With DFT (r2SCAN), we obtain for a neutral Ga-site vacancy (V(Ga)) (3-fold site) in MoGa3 (space group P42/mnm) (32-atom supercell, Ga-rich conditions) a defect formation energy of 2.46 eV. Calculations on neutral antisite Ca on the Rb sublattice (Ca(Rb)) in Rb2CaMgBi2 (space group P-4m2) (24-site supercell, all Δμ = 0 relative to the elemental phases) with DFT (r2SCAN) yield a defect formation energy of 0.89 eV.